First-principles data

r²SCAN gives a Re-for-Mo substitution in ZrWMo2S8 (P-6m2) (substituted fraction x = 1/6) (remark: doubtful: it includes the strain energy of another functional's geometry) a substitution energy of 1.7 eV.
r²SCAN gives a Be-for-Ga substitution (site 2 of 3) in InGa6As7 (Imm2) (substituted fraction x = 1/12) a substitution energy of 0.8 eV.